Simulation summary

| compound | space group | functional | high-frequency dielectric constant |
|---|---|---|---|
| FeRh<sub>3</sub>O<sub>6</sub> | R3, rhombohedral | PBEsol+U, on the structure from r2SCAN+U | 17.52 |